When the (101) tetragonal Pd3Cu2 surface in No. 123 (10.8 Å film) is calculated with HSEsol (remark: doubtful), the density of states within about 0.2 eV of the Fermi level is 0.427 states/eV per atom.